DFT results

Formula	Space group	Case	Theory	Result
HfSiC2	P-4m2	+1.5% biaxial strain in the (001) plane	LAK	strain energy 5.017 meV/atom; avg. in-plane stress (+ = tension) 4.080 GPa
CuAu-ordered Ga0.5Al0.5N	-	+1.6% equibiaxial strain in (001)	DFT-PBEsol	average electron effective mass 0.25 mₑ